tetragonal Ta2Mo4CrWN4 [I4mm]; PBEsol; bulk elastic modulus: 313 GPa
monoclinic Mg2CoZn2Hg [C2/m]; PBEsol; calculated electronic band gap: 0.00 eV
stannite Cu2ZnGeSe4 [I-42m]; r2SCAN; enthalpy of formation: -0.43 eV/atom
VRu3O8 [Immm]; PBEsol; enthalpy of formation: -1.43 eV/atom
rhombohedral ordered In0.5Ga0.5N [R-3m], P = 6 GPa; LDA; volume: 10.4 A^3/atom
orthorhombic LaScO3 [Pnma], uniaxially strained by +2.4% along [010], zero transverse strain; PET-MAD-S 1.6 (machine-learned potential); energy difference ΔE with respect to the unstrained lattice: 5.328 meV/atom; σ (uniaxial, tension positive): 5.202 GPa
RbY2InS4 [P-6m2], +1% biaxial strain in the (11-20) plane; PBEsol; volume: 25.8 A^3/atom
cubic PdCuSc2 [Fm-3m]; r2SCAN (remark: without LO-TO splitting); ω_max(Γ): 244 cm⁻¹